Computed values

Formula  Symmetry  Theory  E_form [eV/atom]
SnGe₂SiO₈  P2  PBE  -1.8
Mn2FeCo5  C2/m  PET-OMat-S (machine-learned potential)  0.1